Calculated properties

strontium nickel antimonide SrNi₂Sb₂ (space group #129); DFT (LDA); average DOS within approximately ±0.2 eV of the Fermi level 0.634 states/eV per atom
BaAu2GaAl (space group I-4m2), neutral H interstitial, 25-atom cell; SOGGA11; average DOS within approximately ±0.4 eV of the Fermi level 0.489 states/eV per atom
magnesium yttrium manganese boride MgY₂MnB (space group #123); SCAN+rVV10; magnetic moment 0.45 μB/atom
anti-CdI2-type Ti2O (space group P-3m1), Gd substituting for Ti, 1 in 18; hybrid DFT (HSE06); net spin magnetization integrated over the cell 6.94 μB; maximum local spin moment 6.927 μB
Ti-Cu-Al compound Ti₂Cu₃Al (space group #194), (101̄0) facet, 8.5 Å slab; hybrid DFT (HSE06); average DOS within approximately ±0.2 eV of the Fermi level 0.435 states/eV per atom; spin polarization P close to the Fermi level 14.59 %; maximum local spin moment 1.431 μB
La-Cd-In-Al compound LaCdIn₂Al₄ (space group #123); PET-OMAD-S (machine-learned potential); formation energy from the elements -0.03 eV/atom
NbW4Mo (space group C2/m), (100) surface, 7.8 Å film; hybrid DFT (HSE06); average DOS within approximately ±0.2 eV of the Fermi level 0.586 states/eV per atom
Co-Ag-Al compound Co₂AgAl (space group #156); PBEsol+DMFT; computed band gap 0.00 eV
rubidium tin zinc telluride Rb₂SnZn₂Te₄ (space group #12), (010) facet, 8.9 Å slab; DFT-PBEsol; ionization energy 4.04 eV
La2Pd6B (space group R-3m), C substituting for B, 1 in 4; WC; average DOS within approximately ±0.4 eV of the Fermi level 0.338 states/eV per atom
Zr-Rh-Au compound Zr₂RhAu₆ (space group #12), (010) facet, 5.8 Å slab; hybrid DFT (HSE06) (remark: doubtful: it includes the strain energy of another functional's geometry); surface energy 1.57 J m⁻²
La2FeCoO6 (space group R-3), (11-20) surface, 5.4 Å film; hybrid DFT (HSE06); ionization energy 5.91 eV